Computed values

compound & case & method & remark & reaction enthalpy at 298 K [eV] \\
\hline
reaction Ru(EtCp)(dmpd)(g) + 6 HCHO(g) → Ru(s) + 7 C2H2(g) + 6 CO(g) + 9 H2(g) & dmpd: 2,4-dimethylpentadienyl & ωB97M-V with measured sublimation enthalpies & this method missed its lab check & 15.73 \\
Rh(CH$_2$CHCH$_2$)$_3$ + 27/8 (CH$_3$)$_3$CNH$_2$ → Rh + 21/4 CH$_3$CH$_2$CH$_3$ + 27/8 CH$_2$CNH (solid Rh, all other species gaseous) & - & ωB97M-V with measured sublimation enthalpies & this method missed its lab check & 1.72 \\
MoO$_2$Cl$_2$(g) + 3 CH$_3$OH(g) → Mo(s) + 3 HCHO(g) + 2 HCl(g) + 2 H$_2$O(g) & - & ωB97M-V with measured sublimation enthalpies & this method missed its lab check & 1.81 \\